crystal & symmetry & method & result \\
\hline
orthorhombic ZnHg$_{2}$S$_{3}$ & Cmc2$_{1}$, No. 36 & r2SCAN & elastic stiffness C11 92.9 GPa; elastic stiffness C12 54.1 GPa; elastic stiffness C13 43.9 GPa; elastic stiffness C22 94.2 GPa; elastic stiffness C23 45.0 GPa; elastic stiffness C33 108 GPa \\
hexagonal HfAg$_{2}$F$_{6}$ & P$\bar{6}$2m, No. 189 & r2SCAN & elastic stiffness C11 123 GPa; elastic stiffness C12 90.8 GPa; elastic stiffness C13 57.5 GPa; elastic stiffness C33 149 GPa; elastic stiffness C44 13.9 GPa \\
tetragonal NbCrMnO$_{6}$ & P4$_{2}$nm, No. 102 & r²SCAN+U and HSE06 & elastic stiffness C11 299 GPa; elastic stiffness C12 210 GPa; elastic stiffness C13 154 GPa; elastic stiffness C33 469 GPa; elastic stiffness C44 121 GPa; elastic stiffness C66 232 GPa \\
langasite-type TaFe$_{3}$Ba$_{3}$Si$_{2}$O$_{14}$ & - & r²SCAN+U and HSE06 & elastic stiffness C11 131 GPa; elastic stiffness C12 63.6 GPa; elastic stiffness C13 72.8 GPa; elastic stiffness C33 165 GPa; elastic stiffness C44 49.7 GPa; elastic stiffness C14 6.9 GPa \\
monoclinic KYGeS4 & P21, No. 4 & r²SCAN+rVV10 and r²SCAN & elastic stiffness C11 81.5 GPa; elastic stiffness C12 15.4 GPa; elastic stiffness C13 13.3 GPa; elastic stiffness C22 75.2 GPa; elastic stiffness C23 10.2 GPa; elastic stiffness C33 43.0 GPa \\
monoclinic ordered SnTe$_{0.25}$S$_{0.75}$ & Pm, No. 6 & r²SCAN+rVV10 and r²SCAN & elastic stiffness C11 36.8 GPa; elastic stiffness C12 30.3 GPa; elastic stiffness C13 17.2 GPa; elastic stiffness C22 76.9 GPa; elastic stiffness C23 16.1 GPa; elastic stiffness C33 52.2 GPa \\
SrSn3S4 & Pm & r²SCAN+rVV10 and r²SCAN & elastic stiffness C46 0.4 GPa \\
orthorhombic AgTmSe$_{2}$ & P2$_{1}$2$_{1}$2$_{1}$, No. 19 & r2SCAN & elastic stiffness C44 29.5 GPa; elastic stiffness C55 29.7 GPa; elastic stiffness C66 23.5 GPa \\